compound	space group	case	method	remark	result
wurtzite AlN with Zn on 16.7% of the cation sites and Si on 16.7% of the cation sites	-	(0001) film at 0% biaxial strain, one quasi-random Al32Zn8Si8N48 cell	r2SCAN+rVV10	not checked against measurements	clamped static relative permittivity perpendicular to the c axis 8.52; κ33 (static, fixed strain) 9.68
gas-phase reaction Sb(OH) → Sb + OH	-	-	PBE0-D3(BJ)	not checked against measurements	bond strength as the dissociation enthalpy at T = 298 K 295.1 kJ/mol; ΔS(298 K, 1 bar) for the reaction 101 J/(mol K)
As substitutional at the Sn site of freestanding single-layer 1T-SnS2	-	-	r2SCAN+rVV10	-	favoured charge state q for EF in the middle of the gap 0.00 e
amorphous Si3N4 surface with 4.3 NH2 nm⁻² and 4.3 NH nm⁻²	-	reaction N-H* + AlHMe2 → N-AlHMe* + CH4 (AlHMe2 = hydridodimethylaluminium), 1.16 nm² cell, gas at 10 Pa	transition-state theory on HSE06-D3(BJ)//r2SCAN+rVV10	r2SCAN+rVV10 missed its lab check on sticking probabilities; a higher saddle may lie on the way; its edge-sharing tetrahedra may be unusually reactive; one patch of a glass that a learned potential made; the slab has a lower form; with estimated vibrations	log10 of the first-order rate constant for reaction of the adsorbed species, in s⁻¹, at 250 °C 1.9
clean surface of InGaZnO4 in the amorphous phase	-	surface O atom (bonded to Ga and In, and to In of the adsorbate; 0.8 Å below the adsorbate-free surface's top heavy atom) beside reacted (3-dimethylaminopropyl)dimethylindium (split into C6H15InN (on O) and CH3 (on In)), coverage 0.86 per nm²	PBEsol ΔSCF on r2SCAN+rVV10 geometries	its lab check passed, but had no case like this; one small patch, and a learned potential made the glass; other products may be lower	EB(O 1s) (adsorbate-free surface E_vac = 0, calibrated to one experimental line) 536.11 eV; O 1s BE shift from the substrate signal 0.03 eV
bare CoSi2(111), ending in a Si-Co-Si trilayer versus amorphous SiO2 with 4.1 OH per nm²	-	initial uptake of HfCl4 with no inhibitor, precursor at 10 Pa	transition-state theory on r2SCAN+rVV10 (no better than guessing on published processes)	this method missed its lab check on sticking probabilities; first steps on ideal surfaces, not a film's selectivity; one patch of a glass that a learned potential made; the limits are for a further step that takes 1 s or no time; the slab has a lower form; this approach missed its lab check on selectivity; uptake on CoSi2(111) may be too high	lower bound of log10 of the CoSi2(111)-to-SiO2 uptake-rate ratio at 150 °C -3.3; lower bound of log10 of the CoSi2(111)-to-SiO2 uptake-rate ratio at 250 °C -5.9; lower bound of log10 of the CoSi2(111)-to-SiO2 uptake-rate ratio at 350 °C -7.6; upper limit of log10 of the uptake rate on CoSi2(111) over that on SiO2 at 150 °C 0.0; upper limit of log10 of the uptake rate on CoSi2(111) over that on SiO2 at 250 °C 0.0; upper limit of log10 of the uptake rate on CoSi2(111) over that on SiO2 at 350 °C 0.0
initially bare Mo(110), after adsorbing 10.7 S per nm²	-	reaction H2S(g) → S(surface) + H2(g), 0.84 nm² cell	RPBE//r2SCAN+rVV10	r2SCAN+rVV10 missed its lab check	avg. reaction energy, zero to current coverage -1.75 eV
Re3N	No. 187	(0001) top surface, current along [11-20], single crystal with fully diffuse surfaces	r2SCAN + a Boltzmann size-effect model	not checked against measurements; its bulk resistivity comes from a calculation that missed its lab check	thin-film resistivity at 295 K and 5 nm thickness 21.9 μΩ-cm; thin-film resistivity at 295 K and 10 nm thickness 19.4 μΩ-cm; thin-film resistivity at 295 K and 20 nm thickness 18.0 μΩ-cm
gaseous Sr(OAc)2	-	-	PBE0-D3(BJ)	-	molecular dipole moment 0.06 D; energy of the highest-lying occupied molecular orbital -7.78 eV; calculated HOMO-LUMO energy gap 6.91 eV; E_ZPE 265.7 kJ/mol; standard entropy S° at 298 K 460 J/(mol K); harmonic ν̃ of the most intense IR band 1587 cm⁻¹
In-Ga-Zn oxide (amorphous, 3:1:2 metal atomic ratio)	-	O atom (neighbours Zn at 1.79 Å (which has 3 O), In at 2.06 Å (5 O), In at 2.06 Å (5 O); 3.19 Å from the defect) at an O vacancy (charge +2; the missing O was bonded to 2 In, 1 Ga and 1 Zn; nearest metals In at 2.1 Å, In at 2.3 Å, Ga at 2.4 Å, Zn at 2.9 Å and Ga at 3.3 Å)	r2SCAN ΔSCF	not checked against measurements; a learned potential made the glass; includes a lasting rearrangement of the glass; without the cell's charged background, about 0.2 eV higher per unit of positive charge	O 1s XPS binding energy shift vs. the mean over O atoms in the defect-free film 0.20 eV
H at an interstitial site in amorphous In-Ga oxide (In:Ga = 1:5 at. ratio)	-	180-atom sample no. 1	HSE06	a learned potential made the glass; the activation energy is too high, to judge by measurements	percolation barrier for migration, referenced to the deepest site, charge +1 1.45 eV
MgO	Fm-3m	N on O's site next to a vacancy of O, in its lowest form at each charge	r2SCAN	not checked against measurements	Ω_rel for q = +1 with EF at the valence-band maximum 7.5 Å3; Ω_rel for q = +1 with EF at the conduction-band minimum 17.3 Å3; (dE_f/dε_∥)_min over orientations, (001) biaxial strain, tension positive, q = +1, EF = E_VBM -119 meV/%; maximum dE_f/dε over defect orientations for biaxial tensile strain in the (001) plane, q = +1, EF at the VBM -85 meV/%; lowest slope of formation energy vs. tensile strain among defect orientations, uniaxial stress along [110], charge +1, Fermi level at the valence band maximum -57 meV/%; max. dE_f/dε over orientations (uniaxial stress ∥ [110], tensile ε > 0, q = +1, EF = E_VBM) -23 meV/%